First-principles data

| formula | symmetry | system | functional | remark | valence band maximum below the vacuum level [eV] | observed |
|---|---|---|---|---|---|---|
| ordered Cd0.2Zn0.8Se (100) surface | I-4m2, #119 | 6.1 Å thick layer | DFT (PBEsol) | - | 5.55 | - |
| ordered LiCl0.5Br0.5 (110) surface | P4/mmm, #123 | 21.4 Å thick layer | HSE06@PBE | - | 7.74 | - |
| zinc-blende aluminum arsenide (110) surface | - | 4.1 Å thick layer | r2SCAN meta-GGA | - | 5.92 | AlAs (F-43m): ionisation energy 6 eV |
| Pb3STe2 (100) surface | I4/mmm, #139 | 8.9 Å thick layer | r2SCAN meta-GGA | - | 4.84 | - |
| ordered Mg0.5Zn0.5O (11-20) surface | R-3m, #166 | 6.0 Å thick layer | DFT (PBEsol) | - | 4.91 | - |
| KYS2 (11-20) surface | R-3m, #166 | 4.1 Å thick layer | SCAN | - | 5.58 | - |
| CuPt-ordered GaP0.5As0.5 (11-20) surface | R3m, #160 | 8.0 Å thick layer | DFT (PBE) | - | 5.15 | - |
| zinc thiogallate | - | (101) slab, approximately 9 Å thick, indexed in the ordered unit cell, with O on the outermost S sites | DFT-LDA | - | 6.77 | - |
| ZrPtS2Se2 | - | sheet | DFT (PBE) | doubtful | 5.61 | - |
| AgReO4 | I41/a | (001) surface, 11.6 Å film | HSEsol | - | 8.68 | - |
| zinc metatitanate (010) surface | Pna21, #33 | 5.1 Å thick layer | DFT (PBE) | - | 6.49 | - |
| WMoSe4 | Cm | sheet, 1 layer | DFT-LDA | - | 5.50 | - |
| sodium hexafluorophosphate (001) surface | Fm-3m, #225 | 3.9 Å thick layer | PBE0@PBE | - | 11.41 | - |
| In2Ga4SeS5 | - | substitutional Cd impurity at the Ga site (Cd_Ga) (site 1 of 4) in a sheet, site fraction 1/12 | DFT (PBE) | doubtful | 5.96 | - |
| hafnium silicate (10-10) surface | P63mc, #186 | 5.1 Å thick layer | DFT (PBE) | - | 7.60 | - |
| antimony trisulfide | R-3m, #166 | ultrathin sheet, number of layers: 2 | PBE+D3(BJ) | - | 5.59 | - |
| TiSnS4 | C2/m, #12 | ultrathin sheet, layer number N = 1 | r2SCAN+rVV10 | - | 6.65 | - |
| K2BiSbTe4 (010) surface | C2/m, #12 | 8.9 Å thick layer | DFT (PBEsol) | - | 4.40 | - |
| α-quartz-type beryllium fluoride (0001) surface | - | 12.2 Å thick layer | DFT (PBE) | - | 8.91 | - |
| carbon (111) surface | Fd-3m, #227 | film thickness: 8.2 Å, termination: H | DFT (PBEsol) | - | 3.67 | - |
| MoSSe | P3m1, #156 | ultrathin sheet, number of layers: 2 | rVV10 | - | 5.93 | - |
| CdSiBi2 (110) surface | I-42d, #122 | 4.6 Å thick layer | DFT (PBEsol) | - | 4.60 | - |
| tetragonal germanium dioxide (100) surface | - | 13.3 Å thick layer | PBE+D3 | - | 8.31 | - |
| SnBiSbTe4 | R3m, #160 | ultrathin sheet, number of layers: 2 | DFT-LDA | - | 5.06 | - |
| HfTiS4 | P2/m | sheet, 2 layers | r2SCAN meta-GGA | - | 6.38 | - |
| ScAlN2 | I41/amd | (001) surface, 4.2 Å film | DFT (PBEsol) | - | 3.68 | - |
| Ba2Te3 | I41md | (110) surface, 4.7 Å film | optB88-vdW | - | 4.47 | - |
| ordered SnS1.4Se0.6 | - | ultrathin sheet | rSCAN | doubtful | 6.58 | - |
| BiSbGa2Te6 | Pm, #6 | ultrathin sheet, layer number N = 1 | PBE+D3(BJ) | doubtful | 4.79 | - |
| ordered Sc0.5Ga0.5N (11-20) surface | P3m1, #156 | 10.1 Å thick layer | DFT (PBEsol) | - | 4.38 | - |
| PdTa2N3Br3 | Cm | sheet, 1 layer | r2SCAN+rVV10 | doubtful | 6.37 | - |
| Mg2ZnO3 (001) surface | Immm, #71 | 9.1 Å thick layer | DFT (PBEsol) | - | 4.42 | - |